Simulation summary

Q: What does r²SCAN+U give for FeGeMg30O32 (P4/mmm, #123)?
A: The shear modulus is 124 GPa and the Young's modulus is 297 GPa.

Q: What does DFT-r2SCAN give for Sc4Te5Se (C2/m)?
A: The shear modulus is 24 GPa and the Young's modulus is 60 GPa.

Q: What does r²SCAN+rVV10 give for InSbTe3 (R3m, #160)?
A: The shear modulus is 11 GPa and the Young's modulus is 29.3 GPa.

Q: What does r²SCAN+U give for PdV2O6 (palladium vanadium oxide) (P-1, #2)?
A: The shear modulus is 45 GPa and the Young's modulus is 113 GPa.

Q: What does DFT-r2SCAN give for SrAl4O7 (Pnma)?
A: The shear modulus is 36 GPa and the Young's modulus is 80 GPa.

Task: estimate the DFT-r2SCAN result for ordered TbGe0.25Si0.75 (Pmm2, #25).
Answer: shear modulus 67 GPa and Young's modulus 162 GPa

Q: What does DFT-r2SCAN give for BaFe2O4 (barium iron oxide) (P63, #173)?
A: The shear modulus is 29 GPa and the Young's modulus is 77 GPa.

Q: What does DFT-r2SCAN give for Li2PdGe (lithium palladium germanide) (F-43m, #216)?
A: The shear modulus is 38 GPa and the Young's modulus is 100 GPa.

Task: estimate the DFT-r2SCAN result for LuInO3 (Ibca).
Answer: shear modulus 64 GPa and Young's modulus 170 GPa

Q: What does DFT-r2SCAN give for intermetallic Th3In (Pm-3m, #221)?
A: The shear modulus is 37 GPa and the Young's modulus is 93 GPa.

Task: estimate the r²SCAN+rVV10 result for Br2S2Sn3 (C2/m, #12).
Answer: shear modulus 15 GPa and Young's modulus 39 GPa

Task: estimate the r²SCAN+U result for Mg3NiO4 (magnesium nickel oxide) (Pm-3m, #221).
Answer: shear modulus 129 GPa and Young's modulus 310 GPa

Q: What does DFT-r2SCAN give for Pr5GeSi2 (I4/mcm)?
A: The shear modulus is 31 GPa and the Young's modulus is 80 GPa.

Task: estimate the r²SCAN+U result for CuFe2Nb3O12 (copper iron niobium oxide) (P-1, #2).
Answer: shear modulus 46 GPa and Young's modulus 120 GPa

Q: What does r²SCAN+U give for Fe3O14Si2Sr3Ta (P321, #150)?
A: The shear modulus is 37 GPa and the Young's modulus is 100 GPa.

Task: estimate the DFT-r2SCAN result for SrRh5P2 (strontium rhodium phosphide) (Immm, #71).
Answer: shear modulus 63 GPa and Young's modulus 169 GPa